First-principles data

[HSE06] PdBa₂PH (010) surface (#11), 6.6 Å film: surface energy γ = 0.5 J/m2